DFT results

Task: estimate the PBEsol result for VTiCN (R3m) (at 7.5 gigapascals).
Answer: cell volume per atom 8.9 Å³/atom

Task: estimate the rSCAN result for intermetallic MgScAuPt (P4mm).
Answer: electronic density of states near the Fermi level (within about 0.2 eV) 0.428 states/eV per atom and average band velocity magnitude at EF 7.152 10⁵ m/s

Experiment gives GeSe (Pnma) a formation enthalpy of -50.3 kJ/mol (298.15 K).
Task: estimate the PET-OMat-S (machine-learned potential) result for GeSe (I4/m) (remark: doubtful: it includes the strain energy of another functional's geometry).
Answer: E_f -0.16 eV per atom

Q: What does PBEsol give for Nb3CuN (Pm-3m) (on the lattice of Nb3AuN)?
A: The electronic density of states near the Fermi level (within about 0.2 eV) is 0.903 states/eV per atom, the isotropically averaged Drude plasma energy is 4.166 eV and the orientation-averaged ρλ product is 9.045 10⁻¹⁶ Ω m².